Ti₂S₃O (Amm2) by GGA-PBEsol -> d_max from O to its first coordination shell 2.038 Å